Simulation summary

r²SCAN gives Co substituting for Nb in NbRh [P4/mmm] (1 in 16) a density of states within about 0.4 eV of the Fermi energy of 0.760 states/eV per atom.

r2SCAN+rVV10 predicts that Nb3Fe7CoAl [P3m1] (remark: not the ground state) has a density of states within about 0.4 eV of the Fermi energy of 0.785 states/eV per atom, a spin polarisation in the vicinity of the Fermi level of 19.02 % and a maximum site-projected spin moment of 2.563 Bohr magnetons.

r²SCAN gives carbon at the boron position in NbPtB [Cmcm] (1 in every 10 substituted) a density of states within about 0.4 eV of the Fermi energy of 0.378 states/eV per atom.

HSE predicts that Ag2PdSn [P-6m2] has a density of states within about 0.4 eV of the Fermi energy of 0.364 states/eV per atom.

r2SCAN+D3(BJ)-ATM gives Ti12Al4C7P [Pm] (near pair) a density of states within about 0.4 eV of the Fermi energy of 0.338 states/eV per atom and an E_int of the pair (< 0 for attraction) of -0.316 eV.

r²SCAN gives indium at the tin position in MgAg2Sn [P4/mmm] (1 in every 8 substituted) a density of states within about 0.4 eV of the Fermi energy of 0.275 states/eV per atom.

DFT-LDA predicts that platinum at the palladium position in Y3PdAg2 [P-3m1] (1 in every 6 substituted) has a density of states within about 0.4 eV of the Fermi energy of 0.734 states/eV per atom.

r2SCAN+rVV10 gives a neutral Cr-on-Hf antisite in HfTiCr4 [F-43m] (24-atom cell) a density of states within about 0.4 eV of the Fermi energy of 0.660 states/eV per atom.